Computed values

Ir3S8(11-20) in R-3, outermost layer IrS2, subsurface S and, on the other side, outermost layer S, subsurface S and Ir2S2
functional: r2SCAN
mean E_surf: 0.97 J/m2
half the trace of the mean surface stress tensor (tensile positive): 1.1 N/m

copper selenophosphate (Cu3PSe4) in I-42m, (101) facet, outermost layer half a plane of Cu, subsurface Se and Cu
functional: r2SCAN
calculated surface electronic gap: 0.28 eV

aluminium nitride (AlN), Ga hopping between interstitial positions, wurtzite, q = +1
functional: r2SCAN
remark: this method missed its lab check
barrier height for (0 0 1) in-plane migration: 0.33 eV

BaSi2-type barium digermanide, substitutional In on the Ge site (In(Ge)), site 4c at 0.42 0.25 0.59, in the growth that favours it most
functional: r²SCAN with HSE06 band edges
E_form at the VBM (q = -1): 1.15 eV

24R-carborundum, substitutional P on the Si site (P(Si)), site 3a at 0 0 0.46, in the growth that favours it most
functional: r²SCAN with HSE06 band edges
defect formation energy at mid-gap: -0.10 eV

fluoborite (Mg3(BO3)F3), O vacancy (V(O)), in the growth that favours it most
functional: r²SCAN with HSE06 band edges
remark: further charges may be stable
defect formation energy at mid-gap: 2.32 eV

WN in Pm-3m, (111) surface, ending in half a plane of N over W
functional: r2SCAN
WF: 5.13 eV
experimental value: WN (phase not stated): work function = 5 eV

magnesium metagermanate (MgGeO3) in Pbca, substitutional Ho on the Mg site (Ho(Mg)), site 8c at 0.16 0.12 0.51, in the growth that favours it most
functional: r²SCAN with HSE06 band edges
E_form at the VBM (q = +1): -2.33 eV
E_form at the VBM (q = -1): 6.55 eV

A15 Cr3Ge, dilute P dopant
functional: r2SCAN
remark: it replaces Ge
solution energy at the solubility limit: 0.64 eV
ΔV: -10.3 Å³ per solute atom

MgRh6Al5 in Immm, (100) surface, ending in MgRh6Al5 over MgRh6Al5
functional: r2SCAN
WF: 4.65 eV

V3O2Te4 in C2/m
functional: r²SCAN+rVV10
layer thickness z_max − z_min from atomic coordinates: 3.66 Å
layer-to-layer distance in the crystal: 6.88 Å
shortest interlayer contact: 3.90 Å

BiScO3 in R3c, Fe on Sc's site
functional: r²SCAN with HSE06 band edges
remark: further charges may be stable
unpaired electron number in the q = +2 state: 3
unpaired electron number in the q = 0 state: 5
unpaired electron number in the q = -1 state: 4
unpaired electron number in the q = -3 state: 4

(Sb0.875Cr0.125)2S3 in P1, configurationally random alloy
functional: r²SCAN+rVV10
remark: The cell didn't keep the structure that is given, since its atoms moved up to 1.2 Å from their sites, so its values are those of a distorted form
mean magnitude of m_s(Cr) inside atomic spheres: 2.73 μ_B

CaGe4O9 in C2, substitutional Pm on the Ca site (Pm(Ca)), in the growth that favours it most
functional: r²SCAN with HSE06 band edges
defect formation energy at mid-gap: -0.94 eV

Ga4SnSb2Se in I-42m, N on Se's site, in the growth that favours it most
functional: r²SCAN+rVV10 with HSE06 band edges
defect formation energy at mid-gap: 1.72 eV

MgCd7O8 in P3m1, substitutional Al on the Mg site (Al(Mg))
functional: HSE06
ε(1+/0) − E_v: 1.44 eV
donor ionization energy (1+/0): 0.02 eV